Computed values

optPBE-vdW run on NbFeIrAl [#216] (remark: doubtful: it includes the strain energy of another functional's geometry) finished: E_f = -0.54 eV per atom
PET-MAD-S 1.6 (machine-learned potential) run on TiRh2Sn [I4/mmm] finished: E_f = -0.77 eV per atom
MACE-MPA-0 (machine-learned potential) run on Ba4Se3Te [#47] finished: E_f = -1.98 eV per atom
optB88-vdW run on HfZrTi2N4 [#166] (remark: doubtful: it includes the strain energy of another functional's geometry) finished: E_f = -2.00 eV per atom
r2SCAN+rVV10 run on CoRhPtAl4 [C2/m] finished: E_f = -0.78 eV per atom
GGA-PBEsol run on Cd4TeS2Se [#8] finished: E_f = -0.52 eV per atom
r²SCAN run on Ca3YZr2N6 [#12] finished: E_f = -1.59 eV per atom
SCAN+rVV10 run on YSc2Ag3S6 [P31m] finished: E_f = -1.50 eV per atom
WC run on In6P4SbAs [#6] (remark: doubtful: it includes the strain energy of another functional's geometry) finished: E_f = -0.17 eV per atom
r2SCAN+rVV10 run on Sc2NO [#15] finished: E_f = -2.86 eV per atom
DFT-LDA run on Sn2Si3C2Ge3 [#119] finished: E_f = 0.42 eV per atom
PET-OMat-S (machine-learned potential) run on Ca2LaAg2Ge2 [#166] finished: E_f = -0.50 eV per atom
MACE-MPA-0 (machine-learned potential) run on RhPt3 [P4/mmm] finished: E_f = -0.01 eV per atom
HSE run on HfZrTiNi4As3P [#6] (remark: doubtful: it includes the strain energy of another functional's geometry) finished: E_f = -0.94 eV per atom
HSE run on CdHg2Zn2Te5 [R3m] finished: E_f = -0.46 eV per atom
r²SCAN run on Y2ZnAl [#123] finished: E_f = -0.45 eV per atom
MACE-MPA-0 (machine-learned potential) run on Sr4Zn2Sb3P [#8] finished: E_f = -0.84 eV per atom
rVV10 run on TaMn2S6 [#12], free-standing 2D crystal, 1 layer finished: E_f = -0.77 eV per atom
HSE run on Pb6STe5 [#164] finished: E_f = -0.47 eV per atom
GGA-PBEsol run on CsCa2O6I [#146] finished: E_f = -1.85 eV per atom
r2SCAN+rVV10 run on nickel monosilicide [#59] (remark: doubtful: it includes the strain energy of another functional's geometry) finished: E_f = -0.44 eV per atom [expt.: NiSi (Pnma): formation enthalpy -89.6 kJ/mol (298 K)]
r2SCAN+rVV10 run on Mn4CoAl5 [#123] (remark: doubtful: it includes the strain energy of another functional's geometry) finished: E_f = -0.38 eV per atom
GGA-PBEsol run on TiRu6Al5 [#65] finished: E_f = -0.68 eV per atom
r2SCAN-L run on GaB2As2Sb [#44] (remark: doubtful: it includes the strain energy of another functional's geometry) finished: E_f = 0.10 eV per atom
DFT-LDA run on Ge3C [#166] (remark: doubtful: it includes the strain energy of another functional's geometry) finished: E_f = 0.60 eV per atom
r²SCAN run on BaLa2O2 [I4/mmm] finished: E_f = -2.46 eV per atom
mBEEF run on Hf2FeIn [#123] (remark: doubtful: it includes the strain energy of another functional's geometry) finished: E_f = -0.24 eV per atom
OFR2 run on Fe3CoSn4 [#229] (remark: not the ground state; doubtful: it includes the strain energy of another functional's geometry) finished: E_f = 0.31 eV per atom
DFT-LDA run on MoPt2S5Te [#8] (remark: doubtful: it includes the strain energy of another functional's geometry) finished: E_f = -0.44 eV per atom
WC run on RbCdInBr6 [#149] (remark: doubtful: it includes the strain energy of another functional's geometry) finished: E_f = -1.18 eV per atom
vdW-DF-cx run on MgCu9Sn2 [#166] (remark: doubtful: it includes the strain energy of another functional's geometry) finished: E_f = -0.01 eV per atom
r²SCAN run on Ba3Ga2Si4 [#12] finished: E_f = -0.51 eV per atom